SnAgLaSe3 in P2_1/m, No. 11 / r2SCAN+rVV10 / isochoric specific heat at 298 K 0.242 J/(g K)
BiBaO2Cl in Cmcm, No. 63 / r2SCAN / isochoric specific heat at 298 K 0.267 J/(g K)
SiO2 in R-3, No. 148 / r2SCAN / isochoric specific heat at 298 K 0.734 J/(g K)
SrMnSbF in P4/nmm / r2SCAN / isochoric specific heat at 298 K 0.334 J/(g K)
CrRbSe2 in R3m, No. 160 / r2SCAN / isochoric specific heat at 298 K 0.322 J/(g K)
Sn2InBi3Se8 in C2/m, No. 12 / r2SCAN+rVV10 / isochoric specific heat at 298 K 0.211 J/(g K)
RbPSe2S in Immm, No. 71 / r2SCAN+rVV10 / isochoric specific heat at 298 K 0.368 J/(g K)
PbRbPS4 in P2_12_12_1, No. 19 / r2SCAN+rVV10 / isochoric specific heat at 298 K 0.344 J/(g K)
melilite-type FeBa2Ge2O7 / r2SCAN+U / isochoric specific heat at 298 K 0.400 J/(g K)
U2SiO8·2H2O in Fddd, No. 70 / r2SCAN / isochoric specific heat at 298 K 0.411 J/(g K)
Y15LuO24 in C2, No. 5 / r2SCAN / isochoric specific heat at 298 K 0.425 J/(g K)
Zn2SiO5 in Imm2, No. 44 / r2SCAN / isochoric specific heat at 298 K 0.587 J/(g K)
MnTe6O13 in R-3 / r2SCAN+U / isochoric specific heat at 298 K 0.385 J/(g K)
Cs2Pb2O3 in I213 / r2SCAN+rVV10 / isochoric specific heat at 298 K 0.219 J/(g K)
InBF4 in Pnma / r2SCAN / isochoric specific heat at 298 K 0.546 J/(g K)
CaBa4Te5 in R-3m, No. 166 / r2SCAN+rVV10 / isochoric specific heat at 298 K 0.200 J/(g K)